DFT results

| formula | symmetry | system | theory | result |
|---|---|---|---|---|
| Sc2In3N5 | Imm2 | - | HSE06 | computed Eg^dir 1.944 eV |
| MoCo2 | Cmcm | 10 GPa | r²SCAN | average volume per atom 11 Å3/atom |